First-principles data

Within vdW-DF2, La at the Fe position (La_Fe) in rhombohedral bismuth ferrite (site fraction 1/6) is found to have a total spin moment per cell of 5 μB and a largest local magnetic moment (spin contribution) of 3.893 μB.

Within GGA-PBE, a neutral native Se interstitial (Seᵢ) in Cd₃SSeTe in P3m1, trigonal (24-site supercell, all Δμ = 0 relative to the elemental phases) (remark: doubtful: it includes the strain energy of another functional's geometry) is found to have a defect formation enthalpy ΔH_f of 1.78 eV.

Within GGA-PBE, MnCoPd2 in Pmmm is found to have a lowest optical phonon frequency at Γ (imaginary shown as negative) of 95.45 1/cm.

Within GGA-PBEsol, NaBiS₂ (sodium bismuth sulfide) in R-3m, rhombohedral is found to have an average volume per atom of 23.4 Å³ per atom.

Within PBE+D3(BJ), Mg₂SiSe₆S in R3, rhombohedral (remark: without LO-TO splitting) is found to have a highest optical phonon frequency at Γ of 469 1/cm.

A nanosheet of W₂S₃Se in Cm, monoclinic (2L) was studied in PBE+D3(BJ), where its average nearest-neighbor distance equals 2.428 Å, its height difference Δz between the highest and lowest atoms equals 9.503 Å and its mean interlayer distance equals 6.192 Å.

ScInN₂ in R3m, rhombohedral was studied in GGA-PBEsol, where its average volume per atom equals 14.8 Å³ per atom.

A sheet of Sn2SSe was studied in GGA-PBE, where its ionisation energy equals 4.02 eV.

TiMoWSnS₈ in P-1, triclinic was studied in GFN1-xTB (tight binding), where its isotropic aggregate V_S equals 2.103 km s⁻¹ and its Debye temperature from elastic constants equals 259.4 K.

Ge7Si in R3 was studied in LDA, where its density of states within about 0.4 eV of the Fermi energy equals 0.198 states/eV per atom.

The (100) surface of Ti3Pt3Ge2Si in I-4m2 (4.2 Å film) was studied in GGA-PBE, where its surface energy γ equals 1.62 J m-2.

The (1 1 0) surface plane of cubic lithium antimonide (6.9 Å thick film) was studied in GGA-PBEsol, where its surface energy γ equals 0.66 J m-2.

Within GGA-PBE, the (11-20) surface of hexagonal La2O2S in P-3m1 (8.1 Å film) is found to have an E_vac − E_CBM of 1.67 eV.

Within LDA, the (11-20) surface plane of CoPd in R-3m, rhombohedral (8.0 Å thick film) is found to have a net magnetization of 1.12 Bohr magnetons per atom.

Within revPBE, the (110) surface of beta-LiPb in Pm-3m (5.0 Å film) (remark: doubtful: it includes the strain energy of another functional's geometry) is found to have a surface energy γ of 0.36 J m-2.

HfSnSi₂O₈ in P1, triclinic was studied in vdW-DF, where its ΔH_f equals -2.57 eV per atom.

The (11-20) surface plane of 15R-zinc sulfide (3.8 Å thick film) was studied in PBE+U (remark: doubtful: it includes the strain energy of another functional's geometry), where its surface energy γ equals 0.34 J m-2.

A sheet of NbWS2Se2 in Cm (1 layer) was studied in PBE+D3(BJ), where its average nearest-neighbor distance equals 2.464 Å, its height difference Δz between the highest and lowest atoms equals 3.283 Å, its unit-cell edge length a equals 3.307 Å and its cell parameter along the b axis equals 5.736 Å.

Neutral antisite Ta on the Co sublattice (Ta_Co) (site 1 of 2) in TaCo₂ in R-3m, rhombohedral (biaxially strained by +1% in the (111) plane, cell of 24 atoms) was studied in GGA-PBEsol, where its average outward relaxation of the first-neighbor shell around the defect equals 0.035 Å and its largest atomic shift in the host crystal equals 0.112 Å.

Within GGA-PBEsol, the (11-20) surface plane of Ga₂CS in R3m, rhombohedral (10.5 Å thick film) is found to have a surface energy γ of 1.11 J m-2.

Li₂Ga₂AlSn in Cm, monoclinic was studied in PET-OMat-S (machine-learned potential), where its average volume per atom equals 19.8 Å³ per atom.

Within PBE+D3(BJ), the (010) surface of LiAuAsCl in Pmmn (7.1 Å film) is found to have a theoretical band gap E_g of 0.00 eV.

The (110) surface of zinc-blende CdTe in F-43m (13.9 Å film) was studied in GGA-PBEsol, where its surface energy γ equals 0.28 J m-2.

Within GGA-PBE, a film with its surfaces parallel to the (100) planes of ZrO₂ (zirconia) (thickness ≈ 9 Å, Sn substituted for the outermost Zr) is found to have an E_vac − E_CBM of 5.18 eV.